DFT (r2SCAN) gives FeNiPt2 [P4/mmm] a net spin moment of 1.27 μB/atom.
HSE06@PBE predicts that the (010) surface of CaCdS2O8 [Amm2] (10.4 Å film) has a calculated electronic band gap of 5.57 eV.
PBE+D3(BJ) gives RbKBrI [P4/mmm] a mean atomic volume of 42.5 A^3/atom.
DFT (r2SCAN) predicts that a (001) film of Cu3Al2 (about 8 Å thick ({210} on the underlying cubic axes), with Sn for the outermost Al) has an electronic density of states near the Fermi level (within about 0.2 eV) of 0.286 states/eV per atom.
PBE+D3(BJ) predicts that a neutral Se vacancy defect (Vac_Se) (site 2 of 6) in HfZr3S2Se6 [Pm] (24-atom cell, chemical potentials of the pure elements) (remark: doubtful) has a ΔE_f of 3.39 eV.
DFT (r2SCAN) gives a neutral Y vacancy defect (Vac_Y) (site 1 of 2) in Y2Sc3InN6 [Pm] (36-atom cell, chemical potentials of the pure elements) (remark: doubtful: it includes the strain energy of another functional's geometry) a ΔE_f of 9.47 eV.
PET-MAD-S 1.6 (machine-learned potential) gives AlN [Fm-3m] a formation enthalpy of -1.49 eV atom⁻¹. When AlN (hexagonal, P63mc) is measured, the formation enthalpy is -78.47 kcal/mol, or -1.701 eV/atom.
DFT-PBEsol gives Ta2NbN3 [Pmm2] an a of 2.894 Å, a b-axis length of 8.988 Å and a lattice parameter c of 5.190 Å.
DFT-PBEsol predicts that a tetragonal AgGaS2(110) slab (18.0 Å thick layer) has a γ_surf of 0.43 J/m^2.
hybrid DFT (HSE06) gives an AlAs(110) slab (8.1 Å thick layer) an electron affinity χ of 3.97 eV. Experimentally, AlAs (zincblende, F-43m) has an electron affinity of 3.51 eV (298 K).
DFT-PBEsol gives P substituting for S (4-fold site) in Cs2S3 [Cc] (1 in 18) a calculated widest gap in the density of states around E_F of 0.578 eV and a calculated energy gap between occupied and unoccupied states of 0.578 eV.
DFT (LDA) gives Sb substituting for Te (next to 3 Mo) in TiMoTe4 [P-6m2] (25% Sb) an electronic density of states near the Fermi level (within about 0.4 eV) of 0.827 states/eV per atom.